compound, space group, case, functional, result, expt.
Ba3CaH2S3(111) surface, "P4/mmm, No. 123", -, r²SCAN, surface energy σ 0.5 J/m^2, -
Be7C2N2, "Fd-3m, No. 227", -, r²SCAN, ΔH_f -0.6 eV atom⁻¹, -
Cu2Ti3O7, P-1, -, r2SCANh, theoretical min. direct gap 2.08 eV; crystallographic density D_x 4.34 g/cm³; decomposition energy (negative if stable) 31 meV per atom, -
orthorhombic CaGeO3 perovskite(100) surface, -, -, r²SCAN, surface energy σ 1.3 J/m^2, -
CuFeS2, "P-4m2, No. 115", -, HSE06, theoretical band gap 1.5 eV, "CuFeS2 (chalcopyrite, I-42d): band gap 0.53 eV (298 K)"
Pt4ZnSn7, "P-43m, No. 215", -, BEEF-vdW, theoretical band gap 0.0 eV, -
Mg3Sc4O6N2, "I4/mmm, No. 139", -, r²SCAN, ΔH_f -2.9 eV atom⁻¹, -
Li2HgS2, "Pna2_1, No. 33", -, r2SCAN+rVV10, V/N 19 Å^3/atom, -
Cs2PbHf2O6, "R3, No. 146", -, r²SCAN, bulk elastic modulus 49 GPa, -
Y6Ge2SiS14, "P3, No. 143", -, r²SCAN, V/N 21 Å^3/atom, -
Ba2Sr2Cu2MgScO5TeSeF, P4/nmm, (001) surface, r2SCAN+rVV10, electron affinity at the semilocal level -0.41 eV; semilocal ionization energy 1.40 eV, -
Ca2SnS4, Cmmm, -, HSE06, theoretical min. direct gap 2.06 eV, -